We ran r2SCAN on Ir6 Mg5 Nb1 (Immm, orthorhombic) and found that its mean interband ε″ (800–2500 nm) is 32.
We ran r2SCAN on PtAg2Zn5 (I4/mmm) and found that its zz component of the Ag electric-field-gradient tensor in its principal axis system is 3.91 ×10²¹ V/m² and its EFG asymmetry parameter η at the Ag site is 0.00.
When Cu1 Ti5 Zn2 (I4/mmm, tetragonal) is calculated with r2SCAN, the formation energy from the elements is -0.10 eV atom⁻¹.
When Ce1 Cs1 Ge1 S4 (P21/m, monoclinic) is calculated with HSE06, the calculated Eg^dir is 3.44 eV.